When Ag5Zn3 (P2/m, No. 10) is calculated with MACE-MPA-0 (machine-learned potential), the frequency of the lowest Γ-point optical mode (negative values denote imaginary frequencies) is 47.53 cm^-1. When Cu5Ge (R32, No. 155) is calculated with r2SCAN, the frequency of the lowest Γ-point optical mode (negative values denote imaginary frequencies) is 106.0 cm^-1. We ran rVV10 on CBrN (P4/nmm, No. 129) (pressurized to 1 GPa) and found that its frequency of the lowest Γ-point optical mode (negative values denote imaginary frequencies) is 75.30 cm^-1. When LuMgSn2 (P4/nmm) is calculated with PBEsol, the frequency of the lowest Γ-point optical mode (negative values denote imaginary frequencies) is 57.67 cm^-1. When YPd2Mg3 (P6/mmm, No. 191) is calculated with HSE03, the frequency of the lowest Γ-point optical mode (negative values denote imaginary frequencies) is 77.06 cm^-1. When B3AlN4 (Amm2, No. 38) is calculated with PET-OMat-S (machine-learned potential), the frequency of the lowest Γ-point optical mode (negative values denote imaginary frequencies) is 307.2 cm^-1. We ran PET-OMAD-S (machine-learned potential) on Hf2BiN (R3m, No. 160) and found that its frequency of the lowest Γ-point optical mode (negative values denote imaginary frequencies) is 72.58 cm^-1. We ran MACE-MPA-0 (machine-learned potential) on Zr8V (I4/mmm, No. 139) (remark: not the ground state) and found that its frequency of the lowest Γ-point optical mode (negative values denote imaginary frequencies) is -48.64 cm^-1. When Si5Se5S (Cm) is calculated with PET-OMAD-S (machine-learned potential), the frequency of the lowest Γ-point optical mode (negative values denote imaginary frequencies) is 92.85 cm^-1. We ran MACE-MPA-0 (machine-learned potential) on MgPd2Ag (Fm-3m) and found that its frequency of the lowest Γ-point optical mode (negative values denote imaginary frequencies) is 109.6 cm^-1. When TiV4Nb (F-43m, No. 216) is calculated with PBEsol, the frequency of the lowest Γ-point optical mode (negative values denote imaginary frequencies) is 147.5 cm^-1. We ran PET-OMAD-S (machine-learned potential) on Ga6P4SbAs (C222, No. 21) and found that its frequency of the lowest Γ-point optical mode (negative values denote imaginary frequencies) is 70.46 cm^-1. When C14H14N4O6 (P-1, No. 2) ([100] axis strained uniaxially by +1.5%) is calculated with r²SCAN+D3(BJ), the frequency of the lowest Γ-point optical mode (negative values denote imaginary frequencies) is 46.30 cm^-1. We ran r²SCAN+D3(BJ) on C18H10Br2N2O4 (P21/c, No. 14) (pressurized to 1 GPa) (remark: doubtful: the cell's symmetry or starting geometry may have kept it from a lower structure) and found that its frequency of the lowest Γ-point optical mode (negative values denote imaginary frequencies) is 31.71 cm^-1. When RhGe2 (Fm-3m, No. 225) is calculated with PET-OMat-S (machine-learned potential), the frequency of the lowest Γ-point optical mode (negative values denote imaginary frequencies) is 157.7 cm^-1. We ran PET-OMat-S (machine-learned potential) on SrCaAu2Pb2 (P-3m1) and found that its frequency of the lowest Γ-point optical mode (negative values denote imaginary frequencies) is 27.46 cm^-1. We ran r2SCAN on LiAuZn2Ge (I4mm, No. 107) and found that its frequency of the lowest Γ-point optical mode (negative values denote imaginary frequencies) is 76.48 cm^-1. We ran HSE06+D3 on XeF4 (xenon tetrafluoride) (I4/m, No. 87) (pressurized to 2 GPa) and found that its frequency of the lowest Γ-point optical mode (negative values denote imaginary frequencies) is 147.2 cm^-1. We ran WC on InAl2 (P-3m1) and found that its frequency of the lowest Γ-point optical mode (negative values denote imaginary frequencies) is 40.63 cm^-1. When ScRu2BP (Cmcm, No. 63) is calculated with r2SCAN, the frequency of the lowest Γ-point optical mode (negative values denote imaginary frequencies) is 82.10 cm^-1. We ran PET-OMat-S (machine-learned potential) on In4GaAs5 (I-4, No. 82) and found that its frequency of the lowest Γ-point optical mode (negative values denote imaginary frequencies) is 61.17 cm^-1. We ran SevenNet-l3i5+D3(BJ) (machine-learned potential) on Ba4Ga6O12S (I-43m, No. 217) and found that its frequency of the lowest Γ-point optical mode (negative values denote imaginary frequencies) is 43.26 cm^-1. We ran Stillinger-Weber (force field) on Cd5Hg2S6Se (R3m, No. 160) and found that its frequency of the lowest Γ-point optical mode (negative values denote imaginary frequencies) is 31.10 cm^-1. When NiWAs2 (P63/mmc, No. 194) is calculated with PBEsol, the frequency of the lowest Γ-point optical mode (negative values denote imaginary frequencies) is 81.73 cm^-1.